Q: What does DFT-PBEsol give for MoP (space group No. 187) (WC-type, (101̄0)[1̄21̄0] shear, other stress components relaxed)?
A: The true shear stress at a shear strain of 19.6% is 15.4 GPa, the true shear stress at a shear strain of 21% is 15.3 GPa, the true shear stress at a shear strain of 22.8% is 14.7 GPa and the true shear stress at a shear strain of 24.5% is 13.8 GPa.

Q: What does DFT-PBEsol give for Os (space group P63/mmc) (in shear on (0001) along [1-100], other stresses relaxed)?
A: The true shear stress at a shear strain of 1.4% is 3.88 GPa, the true shear stress at a shear strain of 3.5% is 9.55 GPa, the true shear stress at a shear strain of 7% is 18.0 GPa, the true shear stress at a shear strain of 10.5% is 23.9 GPa, the true shear stress at a shear strain of 12.2% is 24.9 GPa and the true shear stress at a shear strain of 13.1% is 24.9 GPa.

Task: estimate the RPBE result for TaSi₂ (space group No. 180) (C40-type, sheared along [1̄21̄0] on the (0001) plane, remaining stresses relaxed to zero).
Answer: true shear stress at a shear strain of 19.2% 19.4 GPa, true shear stress at a shear strain of 21% 19.2 GPa and true shear stress at a shear strain of 24.5% 6.43 GPa

Q: What does RPBE give for Ni₃Al (space group No. 221) (L1₂, (111) plane, [112̄] shear direction, other stresses zero)?
A: The true shear stress at a shear strain of 1.4% is 0.79 GPa, the true shear stress at a shear strain of 3.5% is 1.83 GPa, the true shear stress at a shear strain of 7% is 3.13 GPa, the true shear stress at a shear strain of 10.5% is 3.84 GPa and the true shear stress at a shear strain of 12.2% is 4.00 GPa.

Q: What does DFT-r2SCAN give for InAs (space group F-43m) (in shear on (110) along [1-10], other stresses relaxed)?
A: The true shear stress at a shear strain of 1.4% is 0.26 GPa, the true shear stress at a shear strain of 3.5% is 0.65 GPa, the true shear stress at a shear strain of 7% is 1.28 GPa, the true shear stress at a shear strain of 10.5% is 1.87 GPa, the true shear stress at a shear strain of 14% is 2.41 GPa and the true shear stress at a shear strain of 17.5% is 2.88 GPa.

Task: estimate the DFT-r2SCAN result for Ag3Sn (space group Pmmn) (D0a structure, axes b < c < a, in shear on (010) along [001], other stresses relaxed).
Answer: true shear stress at a shear strain of 1.4% 0.43 GPa, true shear stress at a shear strain of 3.5% 1.03 GPa, true shear stress at a shear strain of 7% 1.82 GPa, true shear stress at a shear strain of 8.8% 2.07 GPa, true shear stress at a shear strain of 9.6% 2.16 GPa and true shear stress at a shear strain of 10.5% 2.20 GPa

Q: What does DFT-PBEsol give for CuI (space group No. 216) (pure shear stress on the (111) plane in the [1̄1̄2] direction)?
A: The true shear stress at a shear strain of 1.4% is 0.18 GPa, the true shear stress at a shear strain of 3.5% is 0.44 GPa, the true shear stress at a shear strain of 7% is 0.93 GPa, the true shear stress at a shear strain of 10.5% is 1.44 GPa, the true shear stress at a shear strain of 14% is 2.00 GPa and the true shear stress at a shear strain of 17.5% is 2.58 GPa.

Task: estimate the DFT-r2SCAN result for Pd2Si (space group P-62m) (Fe2P-type structure, in shear on (0001) along [-12-10], other stresses relaxed).
Answer: true shear stress at a shear strain of 15.4% 10.0 GPa, true shear stress at a shear strain of 17.5% 9.74 GPa and true shear stress at a shear strain of 21% 8.85 GPa

Task: estimate the DFT-PBEsol result for RuSi (space group No. 221) (pure shear stress on the (110) plane in the [001] direction) (remark: past the first instability in r2SCAN).
Answer: true shear stress at a shear strain of 14% 12.7 GPa, true shear stress at a shear strain of 17.5% 14.9 GPa, true shear stress at a shear strain of 21% 16.3 GPa, true shear stress at a shear strain of 24.5% 17.0 GPa, true shear stress at a shear strain of 28% 17.2 GPa and true shear stress at a shear strain of 31.5% 17.1 GPa

Q: What does DFT-PBEsol give for RhSi (space group No. 198) (B20 structure, shear on the (001) plane in the [100] direction, all other stress components relaxed to zero)?
A: The true shear stress at a shear strain of 1.4% is 1.43 GPa, the true shear stress at a shear strain of 3.5% is 3.56 GPa, the true shear stress at a shear strain of 7% is 6.95 GPa, the true shear stress at a shear strain of 10.5% is 9.85 GPa, the true shear stress at a shear strain of 14% is 11.9 GPa and the true shear stress at a shear strain of 15.8% is 12.3 GPa.

Q: What does DFT-PBEsol give for an ordered alloy with Ge substituting for 1 of 8 Ga atoms in GaAs (space group No. 216) (neutral Ga₇GeAs₈ supercell, space group F4̄3m, (111)[112̄] shear, all other stress components relaxed)?
A: The true shear stress at a shear strain of 21% is 3.29 GPa, the true shear stress at a shear strain of 24.5% is 3.65 GPa, the true shear stress at a shear strain of 28% is 3.94 GPa, the true shear stress at a shear strain of 31.5% is 4.09 GPa, the true shear stress at a shear strain of 33.4% is 4.10 GPa and the true shear stress at a shear strain of 35% is 4.09 GPa.

Q: What does r2SCAN+rVV10 give for P (space group No. 64) (black phosphorus structure, a < c < b, shear on (010) along [101], other stresses relaxed)?
A: The true shear stress at a shear strain of 1.4% is 0.05 GPa, the true shear stress at a shear strain of 3.5% is 0.15 GPa, the true shear stress at a shear strain of 7% is 0.36 GPa, the true shear stress at a shear strain of 10.5% is 0.59 GPa, the true shear stress at a shear strain of 12.2% is 0.66 GPa and the true shear stress at a shear strain of 14% is 0.70 GPa.

Task: estimate the DFT-r2SCAN result for CoFe (space group No. 221) (pure shear stress on the (110) plane in the [11̄1] direction).
Answer: true shear stress at a shear strain of 1.4% 1.44 GPa, true shear stress at a shear strain of 3.5% 3.44 GPa, true shear stress at a shear strain of 7% 6.54 GPa, true shear stress at a shear strain of 10.5% 9.51 GPa, true shear stress at a shear strain of 14% 11.8 GPa and true shear stress at a shear strain of 17.5% 13.0 GPa

Task: estimate the RPBE result for W (space group No. 223) (A15-type, sheared along [100] on the (011) plane, remaining stresses relaxed to zero).
Answer: true shear stress at a shear strain of 21% 18.1 GPa, true shear stress at a shear strain of 24.5% 19.1 GPa, true shear stress at a shear strain of 28% 18.8 GPa and true shear stress at a shear strain of 31.5% 18.4 GPa

Task: estimate the DFT-r2SCAN result for CuAl₂ (space group No. 140) (C16-type, sheared along [001] on the (110) plane, remaining stresses relaxed to zero) (remark: the structure may change to another form before the highest stress; past the first instability in r2SCAN).
Answer: true shear stress at a shear strain of 38.5% 8.51 GPa

Q: What does RPBE give for NiSi₂ (space group No. 225) (CaF2-type, under pure shear stress on (001) along [110]) (remark: past the first instability in r2SCAN)?
A: The true shear stress at a shear strain of 31.5% is 15.1 GPa, the true shear stress at a shear strain of 35% is 16.2 GPa and the true shear stress at a shear strain of 35.9% is 16.3 GPa.

Q: What does DFT-PBEsol give for Ag (space group No. 225) (pure shear stress on the (111) plane in the [1̄1̄2] direction) (remark: past the first instability in r2SCAN)?
A: The true shear stress at a shear strain of 14% is 4.20 GPa, the true shear stress at a shear strain of 17.5% is 4.91 GPa, the true shear stress at a shear strain of 21% is 5.38 GPa, the true shear stress at a shear strain of 24.5% is 5.51 GPa, the true shear stress at a shear strain of 28% is 5.40 GPa and the true shear stress at a shear strain of 31.5% is 5.13 GPa.

Q: What does DFT-r2SCAN give for Ru (space group No. 225) ((111)[112̄] shear with a fixed superimposed hydrostatic pressure of 4 GPa, other stresses relaxed to their hydrostatic values, stress and strain in excess of the hydrostatic preload)?
A: The true shear stress at a shear strain of 1.4% is 2.19 GPa, the true shear stress at a shear strain of 3.5% is 5.34 GPa and the true shear stress at a shear strain of 7% is 10.8 GPa.

Q: What does r2SCAN+rVV10 give for BN (space group No. 194) (hexagonal layered structure, (0001) plane sheared in [11̄00], with the other stresses fully relaxed)?
A: The true shear stress at a shear strain of 1.4% is 0.09 GPa, the true shear stress at a shear strain of 3.5% is 0.21 GPa, the true shear stress at a shear strain of 5.2% is 0.29 GPa, the true shear stress at a shear strain of 6.1% is 0.32 GPa, the true shear stress at a shear strain of 7% is 0.35 GPa and the true shear stress at a shear strain of 8.2% is 0.35 GPa.

Q: What does DFT-r2SCAN give for CeO₂ (space group No. 225) (CaF2-type, under pure shear stress on (001) along [100]) (remark: past the first instability in r2SCAN)?
A: The true shear stress at a shear strain of 49% is 16.4 GPa.

Q: What does optB88-vdW give for SnS₂ (space group No. 164) (1T polytype, shearing of (0001) planes in the [21̄1̄0] direction, other stresses allowed to relax) (remark: the indices depend on the axes' setting, which may be turned 180° about c from the usual one)?
A: The true shear stress at a shear strain of 1.4% is 0.13 GPa, the true shear stress at a shear strain of 3.5% is 0.30 GPa, the true shear stress at a shear strain of 5.2% is 0.41 GPa, the true shear stress at a shear strain of 6.1% is 0.45 GPa, the true shear stress at a shear strain of 7% is 0.47 GPa and the true shear stress at a shear strain of 8.8% is 0.49 GPa.

Q: What does DFT-r2SCAN give for TiSi₂ (space group No. 180) (C40-type, sheared along [1̄21̄3̄] on the (112̄1) plane, remaining stresses relaxed to zero)?
A: The true shear stress at a shear strain of 21% is 15.6 GPa, the true shear stress at a shear strain of 24.5% is 16.5 GPa, the true shear stress at a shear strain of 26.2% is 16.5 GPa and the true shear stress at a shear strain of 28% is 14.6 GPa.

Q: What does RPBE give for WC (space group No. 187) (WC-type, (101̄1)[1̄21̄0] shear, other stress components relaxed)?
A: The true shear stress at a shear strain of 1.4% is 3.52 GPa, the true shear stress at a shear strain of 3.5% is 8.80 GPa, the true shear stress at a shear strain of 7% is 17.1 GPa, the true shear stress at a shear strain of 10.5% is 24.5 GPa, the true shear stress at a shear strain of 14% is 30.5 GPa and the true shear stress at a shear strain of 17.5% is 34.0 GPa.

Q: What does DFT-PBEsol give for ZnSe (space group No. 216) (pure shear stress on the (111) plane in the [11̄0] direction)?
A: The true shear stress at a shear strain of 42% is 4.49 GPa.

Task: estimate the DFT-r2SCAN result for Be (space group No. 194) (pure shear stress on the (0001) plane in the [11̄00] direction).
Answer: true shear stress at a shear strain of 1.4% 2.45 GPa, true shear stress at a shear strain of 3.5% 6.03 GPa, true shear stress at a shear strain of 7% 11.5 GPa, true shear stress at a shear strain of 10.5% 15.9 GPa, true shear stress at a shear strain of 12.2% 17.0 GPa and true shear stress at a shear strain of 14% 17.4 GPa

Q: What does DFT-r2SCAN give for NiAl (space group No. 221) (pure shear stress on the (110) plane in the [11̄0] direction) (remark: past the first instability in r2SCAN)?
A: The true shear stress at a shear strain of 49% is 20.6 GPa, the true shear stress at a shear strain of 52.5% is 21.7 GPa, the true shear stress at a shear strain of 56% is 21.9 GPa, the true shear stress at a shear strain of 57.8% is 21.6 GPa and the true shear stress at a shear strain of 59.5% is 21.0 GPa.

Task: estimate the DFT-PBEsol result for Fe (space group No. 229) (pure shear stress on the (123) plane in the [111̄] direction) (remark: functionals differ widely for this metal).
Answer: true shear stress at a shear strain of 1.4% 1.28 GPa, true shear stress at a shear strain of 3.5% 3.24 GPa, true shear stress at a shear strain of 7% 6.36 GPa, true shear stress at a shear strain of 10.5% 9.03 GPa, true shear stress at a shear strain of 14% 10.5 GPa and true shear stress at a shear strain of 17.5% 11.5 GPa

Q: What does DFT-PBEsol give for In (space group No. 139) (bct, (011)[100] shear, other stress components relaxed) (remark: in r2SCAN the structure is unstable, or nearly so, even before it's strained; so low a stress is rough, and there may be a later peak)?
A: The true shear stress at a shear strain of 1.4% is 0.07 GPa, the true shear stress at a shear strain of 2.4% is 0.11 GPa, the true shear stress at a shear strain of 3% is 0.13 GPa and the true shear stress at a shear strain of 3.5% is 0.14 GPa.

Task: estimate the RPBE result for BAs (space group No. 216) ((111)[112̄] shear with a fixed superimposed hydrostatic pressure of 8 GPa, other stresses relaxed to their hydrostatic values, stress and strain in excess of the hydrostatic preload).
Answer: true shear stress at a shear strain of 42% 18.5 GPa, true shear stress at a shear strain of 45.5% 18.5 GPa, true shear stress at a shear strain of 49% 18.5 GPa, true shear stress at a shear strain of 52.5% 18.3 GPa and true shear stress at a shear strain of 56% 17.9 GPa

Q: What does RPBE give for an ordered alloy with C substituting for 1 of 8 Al atoms in AlN (space group No. 186) (wurtzite-type Al₇CN₈, charge-neutral Cm cell, (101̄0)[1̄21̄0] shear with the remaining stresses relaxed to zero) (remark: the cell distorts with no load, and only one orientation of that was followed)?
A: The true shear stress at a shear strain of 18.8% is 12.7 GPa, the true shear stress at a shear strain of 21% is 12.3 GPa and the true shear stress at a shear strain of 24.5% is 3.72 GPa.

Q: What does DFT-r2SCAN give for SnO₂ (space group No. 136) (rutile-type, [001] shear of (010) planes, otherwise stress-free)?
A: The true shear stress at a shear strain of 42% is 23.1 GPa, the true shear stress at a shear strain of 43.8% is 23.1 GPa, the true shear stress at a shear strain of 45.5% is 23.0 GPa, the true shear stress at a shear strain of 47.2% is 22.6 GPa and the true shear stress at a shear strain of 49% is 21.7 GPa.

Q: What does RPBE give for Mo₃Al (space group No. 223) (Cr₃Si-type, (001)[010] shear, other stress components relaxed)?
A: The true shear stress at a shear strain of 21% is 18.0 GPa, the true shear stress at a shear strain of 24.5% is 19.7 GPa, the true shear stress at a shear strain of 28% is 20.9 GPa, the true shear stress at a shear strain of 31.5% is 21.4 GPa, the true shear stress at a shear strain of 35% is 21.3 GPa and the true shear stress at a shear strain of 38.5% is 20.6 GPa.